Cd2HgS3 (Cmc2_1), (100) face, t_film = 12.4 Å by PBEsol+D3 (remark: doubtful: it includes the strain energy of another functional's geometry) → γ_surf 0.57 J/m2
Rh3BSn (I4/mcm) by r²SCAN → density of states N(E) averaged over approximately EF ± 0.2 eV 0.364 states/eV per atom
Sr2Au2Bi, slab cut parallel to the (110) plane, approximately 14 Å thick, indexed in the ordered unit cell, with Ba on the outermost Sr sites by r²SCAN (remark: doubtful) → electron work function 1.86 eV
Ti2VO5 (C2/c), Pb substitutional on Ti, sublattice concentration 1/8 by r2SCAN+rVV10 (remark: doubtful: it includes the strain energy of another functional's geometry) → substitution energy 6.01 eV
Zn2GeTe4 (I-42m), (101) face, t_film = 16.0 Å by GGA-PBEsol → CBM depth below vacuum 4.47 eV
HfNi2Cu (I4/mmm), (100) surface, 5.6 Å film by HISS+SOC → electron work function 4.02 eV
Cd2OSe (I-42d), (110) face, t_film = 7.9 Å by vdW-DF3-opt2 → CBM depth below vacuum 5.01 eV
Re2SSeTe2 (P-1), sheet, 2 layers by mBEEF → calculated energy band gap 0.99 eV
Hf4Ni4Al2SbAs (I-4) by PET-OMat-S (machine-learned potential) → bulk elastic modulus 139 GPa
niobium diboride (P6_3/mmc) by HSE → density of states N(E) averaged over approximately EF ± 0.4 eV 0.091 states/eV per atom
D022 niobium trialuminide, Pd substitutional on Nb, sublattice concentration 1/9 by WC → density of states N(E) averaged over approximately EF ± 0.4 eV 0.202 states/eV per atom
silver zinc phosphate (I-4), (100) face, t_film = 10.2 Å by LDA → calculated minimum direct energy gap 1.927 eV
In4GaAsSb4 (Imm2) by HSE → calculated HOMO-LUMO gap 0.148 eV
SrPd3P (Pm), Se substituting for P, 1 in 6 by r²SCAN → substitution energy 0.66 eV
RbKAgP (P2_1/m) by HSE → unit cell dimension a 6.319 angstrom, unit cell dimension b 6.088 angstrom, cell length c 6.514 angstrom, density 3.610 g cm⁻³, average nearest-neighbour interatomic distance 2.932 angstrom, average nearest-neighbor distance around P (CN = 2) 2.451 angstrom
Tl2MnSnCl6 (R-3), (11-20) surface, 11.1 Å film by LDA (remark: not the ground state) → CBM depth below vacuum 4.00 eV